Calculated properties

formula	space group	case	method	remark	result
SiTe2	I-42d, No. 122	(101) surface, top layer half a plane of Te, then Te and Si	r²SCAN+rVV10	-	surface energy 0.5 J/m²
Li4GeO4	Cmcm, No. 63	Li_i defect, at the defect's most favorable μ limit	r²SCAN with HSE06 band edges	-	formation energy with Fermi level at valence band top (charge +1) -2.55 eV
Ba2Si	Pnma	B on Si's site, in the growth that favours it most	r²SCAN with HSE06 band edges	further charges may be stable	formation energy with Fermi level at valence band top (charge +3) 1.52 eV; formation energy with Fermi level at valence band top (charge +2) 1.48 eV
CdInSbTe	R3m	interstitial H, in the growth that favours it most	r²SCAN+rVV10 with HSE06 band edges	-	formation energy with Fermi level at valence band top (charge +1) 1.05 eV; formation energy with Fermi level at valence band top (charge 0) 1.86 eV; formation energy with Fermi level at valence band top (charge -1) 2.83 eV
Zn3Ta2O8	C2/c, No. 15	-	r2SCAN	-	energy above hull 0.0 meV/atom; cohesive energy 5.75 eV/atom; density 7.16 g/cm³; formation energy with spin-orbit coupling -2.436 eV/atom
ZnGa2Se4	P-42m, No. 111	V_Ga defect	r²SCAN with HSE06 band edges	further charges may be stable	emission width at 300 K (hole capture at charge -1) 0.31 eV
Cu2ZnIn2S5	Cm, No. 8	V_Zn defect	r²SCAN with HSE06 band edges	further charges may be stable	unpaired electrons (charge -1) 1; unpaired electrons (charge -2) 0.00
Nb3Ru5B2	P4/mbm, No. 127	(110) surface, top layer B, then NbRu2	r2SCAN	-	work function 4.3 eV
Y3CuSiS7	P63, No. 173	Y_Cu defect	r²SCAN with HSE06 band edges	further charges may be stable	unpaired electrons (charge +2) 0.00; unpaired electrons (charge +1) 1
Lu2Si2O7	P21/c	(001) surface, ending in half a plane of O over Si, O, Lu, O, O, O, Lu, O, Si and 2 O, from the bulk band edges	r2SCAN	-	ionization energy 7.6 eV
Li8N2Se	I41md	Li vacancy, site 4a at 0 0 0.42	r²SCAN with HSE06 band edges	further charges may be stable	transition level above valence band (0/-1) 0.81 eV; transition level below conduction band (0/-1) 2.19 eV
V4AlC2P	P-6m2, No. 187	(0001) surface, top layer Al, then V	r2SCAN	-	work function 4.2 eV